Calculated properties

- Sr₃AlGaAs₄ (space group No. 8): rMS-RPBEl (remark: doubtful: it includes the strain energy of another functional's geometry) alloy formation enthalpy from the C2/m parent compounds Sr₃Ga₂As₄ and Sr₃Al₂As₄ 0.165 meV/atom